Calculations on the (101) facet of Ti₅GaSb₂ (space group I4/mcm) (outermost layer Ti, subsurface Sb) with r²SCAN yield a work function φ of 3.82 eV.

Calculations on the (213̄4) facet of HfNb₃O₆ (space group R3̄) (outermost layer HfNb₃O₆, subsurface HfNb₃O₆) with r²SCAN yield a work function φ of 2.94 eV.

Calculations on the (001) facet of Ca₅Ag₂Ga (space group I4/mcm) (outermost layer 2 Ca, subsurface CaAg₂) with r²SCAN yield a work function φ of 2.82 eV.

With r²SCAN, we obtain for the (201̄) facet of Ca₄Pd₄Si₃ (space group C2/c) (outermost layer Ca, subsurface Ca and Pd) a work function φ of 2.70 eV.

With r²SCAN, we obtain for the (101̄0) facet of GdAl₂Si₂ (space group P3̄m1) (outermost layer Gd, subsurface AlSi) a work function φ of 2.65 eV.

With r²SCAN, we obtain for the (111) surface of ThRu2 (space group Fd-3m) (ending in half a plane of Th over Ru) a work function φ of 3.44 eV.

With r²SCAN, we obtain for the (101) surface of Ni2O(PO4) (space group I41/amd) (ending in half a plane of O over 3 O) a work function φ of 8.13 eV.

With r²SCAN, we obtain for the (011) surface of AgScSnS4 (space group Imma) (ending in half a plane of Sn over Ag) a work function φ of 5.82 eV.

With r²SCAN, we obtain for the (101̄0) facet of TaRu₃ (space group P6̄m2) (outermost layer TaRu, subsurface 2 Ru) a work function φ of 4.51 eV.

Calculations on the (001) facet of GdCu₂Si₂ (space group I4/mmm) (outermost layer half a plane of Gd, subsurface Si) with r²SCAN yield a work function φ of 2.99 eV.

Calculations on the (210) surface of YSi (space group Pnma) (ending in Si over Y) with r²SCAN yield a work function φ of 3.65 eV.

Calculations on the (001) facet of LaNiRuB₂ (space group I4̄m2) (outermost layer La, subsurface B) with r²SCAN yield a work function φ of 2.77 eV.

Calculations on the (101) facet of Pt₄Zn₃Al (space group I4/mmm) (outermost layer half a plane of Zn, subsurface Pt and Al) with r²SCAN yield a work function φ of 4.71 eV.

With r²SCAN, we obtain for the (101̄1) facet of ordered Hf₀.₇₅Ti₀.₂₅N (space group R3̄m) (outermost layer N, subsurface Hf and Ti) a work function φ of 4.11 eV.

With r²SCAN, we obtain for the (001) facet of Ca₂CuGe₂ (space group C2/m) (outermost layer CaGe, subsurface CaGe) a work function φ of 3.32 eV.

Calculations on the (100) facet of Zr₆Ru₇Al₁₆ (space group Fm3̄m) (outermost layer 4 Al, subsurface Zr₄Ru₃) with r²SCAN yield a work function φ of 3.94 eV.

Calculations on the (001) facet of Sr₂Pt₃ZnGe₄ (space group P4̄m2) (outermost layer Sr, subsurface Pt) with r²SCAN yield a work function φ of 2.24 eV.

With r²SCAN, we obtain for the (010) surface of LaPt2Cu3 (space group Cmmm) (ending in Cu over 2 Pt) a work function φ of 4.73 eV.

Calculations on the (100) facet of SmRh₃B (space group Pm3̄m) (outermost layer Rh₂B, subsurface SmRh) with r²SCAN yield a work function φ of 5.26 eV.

With r²SCAN, we obtain for the (201) facet of Zr₂Ni₂In (space group P4/mbm) (outermost layer Ni, subsurface Zr) a work function φ of 3.91 eV.

Calculations on the (101) surface of CaCo2As2 (space group I4/mmm) (ending in half a plane of Ca over Co) with r²SCAN yield a work function φ of 3.18 eV.

Calculations on the (001) facet of LuPd₂Si₂ (space group I4/mmm) (outermost layer half a plane of Si, subsurface Lu) with r²SCAN yield a work function φ of 4.46 eV.

In experiments on In (I4/mmm), the work function is 4.2 eV (clean surface in vacuum). With r²SCAN, we obtain for the (110) facet of fcc In (outermost layer half a plane of In, subsurface In) a work function φ of 3.95 eV.

With r²SCAN, we obtain for the (001) facet of LaAu₂Si₂ (space group I4/mmm) (outermost layer Si, subsurface La) a work function φ of 4.79 eV.